When Mg9Ni6Ga4O21 (space group P-1) is calculated with r2SCAN+U, the bulk modulus is 170 GPa.
We ran DFT (PBEsol) on PtSi2 (space group No. 225) and found that its bulk modulus is 167 GPa.
We ran DFT (PBEsol) on KY4In2N3 (space group R-3m) and found that its bulk modulus is 71 GPa.
When Hf9N8Te8 (space group No. 6) is calculated with DFT (r2SCAN), the bulk modulus is 67 GPa.
When HfGe2 (space group No. 38) is calculated with DFT (r2SCAN), the bulk modulus is 120 GPa.
When Na2LiAl13Te20 (space group P1) is calculated with DFT (r2SCAN), the bulk modulus is 19 GPa.
We ran DFT (r2SCAN) on YIr3B (space group Pm-3m) and found that its bulk modulus is 236 GPa.
When NaNi2AlO6 (space group P2/m) is calculated with r2SCAN+U+rVV10, the bulk modulus is 70 GPa.
When WB2O6 (space group Pmn21) is calculated with DFT (r2SCAN), the bulk modulus is 25 GPa.
When fergusonite YTaO4 (space group No. 15) is calculated with DFT (r2SCAN), the bulk modulus is 163 GPa.
We ran DFT (r2SCAN) on WOsIr2 (space group No. 63) and found that its bulk modulus is 390 GPa.
When KCr2Te4 (space group No. 59) is calculated with r2SCAN+rVV10, the bulk modulus is 27 GPa.
When Zr2AgH3 (space group No. 123) is calculated with DFT (r2SCAN), the bulk modulus is 128 GPa.
When delafossite CuCoO2 (without spin polarization) is calculated with r2SCAN+U, the bulk modulus is 201 GPa.
We ran DFT (r2SCAN) on SiS2 (space group No. 122) and found that its bulk modulus is 5 GPa.
When Na5InC12(BH4)2 (space group No. 156) is calculated with r2SCAN+rVV10, the bulk modulus is 70 GPa.
We ran r2SCAN+U on La2WMoO6 (space group No. 14) and found that its bulk modulus is 180 GPa.
We ran DFT (PBEsol) on SrPd4O5 (space group No. 87) and found that its bulk modulus is 141 GPa.
We ran DFT (r2SCAN) on GeF2 (space group No. 19) and found that its bulk modulus is 13 GPa.
When LiSrOF (space group Pnma) is calculated with DFT (r2SCAN), the bulk modulus is 72 GPa.
When Ni2GaSi (space group No. 123) is calculated with DFT (r2SCAN), the bulk modulus is 181 GPa.
We ran DFT (r2SCAN) on Nb4C2N (space group No. 139) and found that its bulk modulus is 274 GPa.
We ran DFT (r2SCAN) on Li2Al2W3TeO16 (space group No. 35) and found that its bulk modulus is 178 GPa.
When CoGaAl2 (space group No. 63) is calculated with DFT (r2SCAN), the bulk modulus is 120 GPa.